Calculated properties

Crystal, Space group, Case, Method, Remark, Electron affinity χ [eV], experimental value
rhombohedral Bi2Te3, "R-3m, no. 166", "2D form, 2L", rev-vdW-DF2, -, 4.6, Bi2Te3 (R-3m): electron affinity 5.2 eV
InGaN2, -, "(11-20) thin film, ~8 Å thick, indexed on the ordered crystal's axes", LDA, -, 4.9, -
orthorhombic PbBr2, "Cmce, no. 64", "2D form, 4L", LDA, -, 4.5, -
beta-Ga2Se3 (010) surface, -, 12.0-Å-thick slab, r2SCAN+D3(BJ), -, 4.1, -
rhombohedral In2Ga3As5 (11-20) surface, "R3m, no. 160", 4.1-Å-thick slab, PBEsol, -, 3.7, -
ZrSnS4, P2/m, "sheet, 1 layer", r2SCAN+rVV10, -, 6.3, -
Al2TeS, -, 2D form, PBEsol, doubtful, 3.9, -
Ta2O5, -, "(010) thin film, approximately 13 Å thick", WC, -, 4.9, -